Calculated properties

- Al₄AsP₃ (P4̄3m, cubic): LDA enthalpy of formation -0.58 eV/atom
- α-PbF₂ (Pnma, orthorhombic), (010)-oriented surface, film 5.8 angstroms in thickness: PBEsol E_vac − E_CBM 1.78 eV
- Mn₂SiGe (P2₁, monoclinic), (100)-oriented surface, film 4.6 angstroms in thickness: PBEsol work function 4.47 eV
- Nb₂WCrN₂ (P4mm, tetragonal): PBE density of states N(E) averaged over approximately E_F ± 0.2 eV 0.327 states/eV per atom, polycrystalline shear modulus in the Voigt-Reuss-Hill approximation 166.8 GPa, VRH Young's modulus 420.8 GPa, elastic constant C11 533.3 GPa, elastic constant C12 224.6 GPa, elastic constant C13 155.5 GPa
- SnGe₄Si (C2, monoclinic), neutral lithium interstitial, relative to the pure elements, supercell of 24 atoms: PBEsol ΔE_f 0.08 eV
- TiW₂ (Cmmm, orthorhombic), (010)-oriented surface, film 6.7 angstroms in thickness: rev-vdW-DF2 (remark: doubtful: it includes the strain energy of another functional's geometry) surface energy 3.02 J/m^2
- Ta, slab cut parallel to the (110) plane, thickness ≈ 14 Å: PBEsol a-axis lattice constant 3.283 Å, lattice parameter b 4.643 Å, mean nearest-neighbour distance 2.790 Å, thickness d from the bottommost to the topmost atom 11.41 Å
- baddeleyite-type TiO2 (P21/c): PBE closest atom–atom distance 1.871 Å
- Cu₂TlTe₂ (I4/mmm, tetragonal), silver substitutional on copper, sublattice concentration 1/10: PBEsol substitution energy E_sub 0.16 eV
- Mg₂SnGeO₆ (R3, rhombohedral), aluminum substitutional on germanium, sublattice concentration 1/4: PBE a-axis lattice constant 5.174 Å, lattice parameter c 14.02 Å, ⟨d_NN⟩ (dopant site, 6-fold coordination) 1.951 Å, relative variation of the volume per atom -0.221 %
- CdTaVO₆ (Cm, monoclinic), (010)-oriented surface, film 7.4 angstroms in thickness: PBE (remark: doubtful: it includes the strain energy of another functional's geometry) surface energy 0.66 J/m^2
- ZrAs2 (Pnma), (010) surface, 7.3 Å film: PBEsol (remark: doubtful: it includes the strain energy of another functional's geometry) surface energy 1.45 J/m^2
- InAlSb2 (P-4m2), Ni substituting for Al, under -2.25% of biaxial strain in the (001) plane, 1 in 8: MACE-MPA-0+D3(BJ) (machine-learned potential) substitution energy E_sub 0.43 eV
- Mo₃S₅Se (Cm, monoclinic): PET-OMAD-S+D3(BJ) (machine-learned potential) lowest optical-branch frequency at the BZ center (negative for an imaginary mode) 124.5 1/cm
- Li, slab cut parallel to the (112̄0) plane, thickness ≈ 8 Å: PBEsol a-axis lattice constant 3.424 Å, lattice parameter b 3.850 Å, mean nearest-neighbour distance 2.981 Å, thickness d from the bottommost to the topmost atom 6.466 Å
- MnAsPO₆ (P312, trigonal): PBEsol magnetization M 0.56 μB per atom